Computed values

Calculations on an Y-on-Ca substitution (Y_{Ca}) in CaLaAgTe3 in P21/m, #11 with r2SCAN+rVV10 with HSE06 band edges yield a (+/0) level relative to the valence band maximum of 1.23 eV and a (+/0) level's depth below the conduction band minimum of 0.02 eV.

With DFT (r2SCAN), we obtain for the (100) surface of Pt5GaP in P4/mmm (ending in half a plane of Pt2Ga over Pt3P) a Pt surface-atom displacement along the outward normal, referenced to the slab center of -0.17 Å and a Ga surface-atom displacement along the outward normal, referenced to the slab center of 0.16 Å.

Calculations on a vacancy of O next to a vacancy of O in rutile GeO2 in P42/mnm with DFT (r2SCAN) (remark: v_O–v_O(+4) may not be converged) yield a binding energy ((V_{O}–V_{O})^4+ from V_{O}^2+ + V_{O}^2+, positive if bound) of -0.65 eV.

With DFT (r2SCAN), we obtain for the (20-1) surface of Ag2PbO2 in C2/c (ending in half a plane of PbO2 over 2 Ag) an empty surface state depth below EC of 0.56 eV and a direction-averaged surface stress (tensile positive) of 0.2 N/m.